DFT results

AuTa11N12 (R32), (01-12) surface by r²SCAN → γ_surf 1.97 J/m^2
Pt4Ag (I4/m), (121) surface by r²SCAN → γ_surf 1.51 J/m^2
MnFeCoNi (F-43m), (100) surface by r²SCAN → γ_surf 2.45 J/m^2
AgBiS (Pnma), (102) surface plane by r²SCAN → γ_surf 0.32 J/m^2